| Compound | Space group | Case | Method | Remark | Result |
|---|---|---|---|---|---|
| one Li atom on free-standing pristine monolayer 1T-PtS2 | - | - | HSE06+rVV10 on r2SCAN+rVV10 geometries | not checked against measurements | barrier to cross the sheet from its landing position 2.58 eV |
| one aluminum atom on an unsupported GaS monolayer with one sulfur vacancy on the upper side | - | landing site when arriving from above | r2SCAN+rVV10 | - | q_Bader(Al) 0.78 e; site-projected moment of Al (Hirshfeld scheme) 0.06 μ_B; total spin moment of the cell 1 μ_B; shortest aluminum–sulfur distance 2.50 angstrom |
| interstitial H in a stack of monoclinic HfO2(001) between Ti3AlC(001) electrodes | - | 4.1 Å inside the electrode from interface 1, 7.5×10¹³ per cm² | PBEsol | one site in one model | Bader partial charge of H -0.85 e |
| wurtzite GaN alloyed with Zn and Nb at 25% and 12.5% of the cation sites, respectively | - | unstressed, disorder represented by a single Ga30Zn12Nb6N48 quasirandom cell | r²SCAN | not checked against measurements | piezoelectrically stiffened longitudinal sound velocity along the c axis 7.14 km s⁻¹ |
| glassy InGaZnO4 | - | In atom (bonded to 5 O at 2.04 to 2.33 Å), defect-free quenched configuration #6 | r2SCAN with semicore states | such values missed their lab check, which had only other elements; a learned potential made the glass | C_Q (e²qQ/h) of ¹¹⁵In 321 MHz |
| gas-phase dissociative ionization e⁻ + WO2Et2 → WO2Et + C2H5⁺ + 2 e⁻ | - | - | r2SCAN-D4//ωB97X-D3(BJ) | not checked against measurements | thermodynamic threshold energy at 0 K 11.32 eV |
| NbSi2 (niobium disilicide) | P6222 | slip by 1/3[2-1-10] on (01-10), d = 0.66 Å between the atomic planes on either side of the cut | r²SCAN | not checked against measurements | γ_us (normal relaxation only) 2774 mJ/m²; fraction of the full slip at which the generalized stacking fault energy peaks, relaxed only along the normal 0.28; ideal shear strength (atoms relaxed only normal to the slip plane) 36.06 GPa |
| TiCl4* + AlI2* ⟶ AlClI2* + TiCl3* step at the Al-terminated γ-TiAl (110) slab | - | - | optB88-vdW//rev-vdW-DF2 | the same calculation in rev-vdW-DF2 missed its lab check; further bonds break past the saddle | ΔE‡ from the separately adsorbed reactants 0.45 eV |
| half-Heusler CuMgSb | F-43m | r2SCAN-relaxed structure | r2SCAN with spin–orbit coupling | - | ballistic-limit conductance per cross-sectional area, current crossing the (001) plane 0.110 ×10¹⁵ S/m²; ballistic-limit conductance per cross-sectional area, current crossing the (110) plane 0.117 ×10¹⁵ S/m²; ballistic-limit conductance per cross-sectional area, current crossing the (111) plane 0.120 ×10¹⁵ S/m² |
| α-cristobalite SiO2(101) with 4.9 single silanols per nm² | - | band of the torsion of OH bonded to Si (one mode per cell) at the reacting site before the step O-MoCl4* + H2O → O-MoCl3(OH)* + HCl (earlier: MoCl5 binds at O-H and loses Cl as HCl), 1.6 nm² cell | PBEsol | such values missed their lab check in r2SCAN+rVV10 | harmonic frequency ω 552 cm⁻¹ |
| the gas-phase dissociative electron attachment e⁻ + THF → C4H7O⁻ (SMILES [CH]1CCCO1) + H | - | parent molecule: tetrahydrofuran | ωB97M-V//ωB97X-D3(BJ) | not checked against measurements | thermodynamic threshold energy at 0 K 4.09 eV |
| loss of one H atom from adsorbed HCHO to the Ir(211) surface, leaving HCO* and H* | - | - | rev-vdW-DF2 | not checked against measurements | reaction energy with each species adsorbed separately -0.66 eV |
| pristine bixbyite Y2O3(111) surface | - | reaction YCl3* + NH3(g) → YCl3(NH3)* at a top Y atom (originally bonded to 5 O), 1.94 nm² supercell | r2SCAN+rVV10 | not checked against measurements; a state may be metastable | ligand-uptake reaction energy -0.01 eV |
| H2O2 on unpassivated, bare Mo(110) | - | coverage 0.89 per nm², reacted: split into 2 × OH (on Mo), 1 O-O bond opened | r2SCAN+rVV10 | - | adsorption energy contribution from nonlocal vdW correlation -0.25 eV |
| clean (010) face of orthorhombic NiSi (Pnma, shortest axis b) | - | N atom (bonded to H and 2 C, and to Si of the surface) of intact adsorbed HNEt2, areal coverage of 0.89 per square nanometer | RPBE ΔSCF on r2SCAN+rVV10 geometries | its lab check passed, but had no case like this; the thin slab distorts; the surface is metastable, as it has a lower form | N 1s core-level binding energy relative to E_F (calibrated against one experimental peak) 400.69 eV |
| rutile-phase TiO2 | - | (100) film strained 50% of the way to the lattice of IrO2, space group Pnn2, the ideal rutile cell's axes | PBEsol | not checked against measurements; functionals give different space groups | cell parameter a 4.563 angstrom; length of lattice vector b 4.533 angstrom; unit-cell edge length c 3.047 angstrom; volume per f.u. 31.51 Å^3 |
| gas-phase dissociative ionization e⁻ + ZrCp(OH) → Zr(OH)⁺ + Cp + 2 e⁻ | - | - | ωB97M-V//ωB97X-D3(BJ) | not checked against measurements | thermodynamic threshold energy at 0 K 10.69 eV |
| Dy-doped rocksalt AlN with 33.3% of the cation sites substituted | - | unstressed, disorder represented by a single Al32Dy16N48 quasirandom cell | r2SCAN+rVV10 | the same calculation in HSE06 missed its lab check; 4f levels left out | computed band-gap energy (counting any defect levels) 1.98 eV |
| gaseous MoCpMe2⁺ | - | triplet, cation of: (cyclopentadienyl)dimethylmolybdenum | ωB97M-V//ωB97X-D3(BJ) | a ground state's spin is unsure | singlet–triplet splitting ΔE_ST (singlet minus triplet, no ZPE) 0.08 eV |
| C54 titanium disilicide | Fddd | Ti-vacancy-assisted migration of Ti-site vanadium, path: the lowest for long-range travel along one line | r²SCAN | a rival form or path lies close; not checked against measurements | lowest eigenvalue of the saddle-point elastic dipole tensor relative to the orientation-averaged ground state (positive for lattice expansion) 4.0 eV; intermediate principal value of the saddle-point elastic dipole tensor relative to the orientation-averaged ground state (positive = expansive) 10.6 eV; ΔP_max, largest principal elastic dipole of the transition state after subtracting the orientation-averaged ground-state dipole (positive for dilatation of the crystal) 18.5 eV |
| W segregated to the coincidence interface between Mo(110) and N-terminated wurtzite AlN(000-1) | - | interfacial solute density of one atom per 0.84 nm², 6:5 surface cells in coincidence at 19.5°, AlN side strained by 1.4% and -0.6% | RPBE | the same calculation in r2SCAN missed its lab check; an idealized interface, with no sites tried inside the AlN; includes a transfer of charge that parted faces wouldn't have | change in Griffith work of interfacial separation per solute atom (Rice-Wang, negative if embrittling), solute on the AlN fracture surface -2.19 eV |
| baddeleyite-type hafnium(IV) oxide | - | O-site N, 3-fold O site, q = -1 | PBEsol | - | nearest-neighbor N–O distance 2.58 angstrom; bond-stretching force constant k between N and its nearest O neighbor 4.9 eV/Å²; separation of nitrogen from its 2nd nearest neighbouring oxygen atom 2.61 angstrom; radial N–O force constant k_r (2nd closest neighbouring O atom) 5.0 eV/Å² |
| reaction 1/2 [RuCl2(CO)3]2(g) → Ru(s) + Cl2(g) + 3 CO(g) | - | - | ωB97M(2) with measured sublimation enthalpies | the same calculation in ωB97M-V missed its lab check | Δ_rH(298 K) 4.51 eV |
| Al (aluminium) | Fm-3m | Cu-H pair (Cu on Al's site and interstitial H), supercell: 108 sites, separation: 1.80 Å, shared host neighbors: none, Al neighbors of H: 3 | r²SCAN | - | closest H-Al contact 1.88 angstrom |